{"compound": "glassy HfOF2", "system": "top Hf atom (originally bonded to 6 F) carrying 1 H (the surface has 1 F fewer), cell area 1.39 nm²", "method": "r²SCAN+rVV10", "remark": "one site of one small amorphous model", "Bader charge of the Hf atom [e]": 2.83, "outward displacement of the Hf atom [Å]": -0.10, "length of the Hf atom's shortest bond to the surface [Å]": 2.01, "number of the Hf atom's remaining bonds to the surface": 4}
{"compound": "fluorinated m-HfO2(-111), F areal density 18.3 × 10¹⁴ cm⁻²", "system": "top Hf atom (originally bonded to 6 F; already out on the surface, 6.3 Å from its lattice site) carrying 2 acnac (the surface has 2 F fewer; acnac = 4-iminopent-2-en-2-olate), restructured surface, 1.31 nm² supercell", "method": "r²SCAN+rVV10", "remark": "the surface has many rebuilt forms, and lower ones may exist; the surface is metastable, as it has a lower form", "Bader charge of the Hf atom [e]": 2.74, "total Bader charge of the ligands [e]": -1.02, "outward displacement of the Hf atom [Å]": -0.26, "length of the Hf atom's shortest bond to the surface [Å]": 2.18, "number of the Hf atom's remaining bonds to the surface": 3}